DFT results

GGA-PBEsol gives zinc replacing copper in NbPtCu₄ [F4̄3m] (site fraction 1/16) a ΔE_sub of -0.22 eV.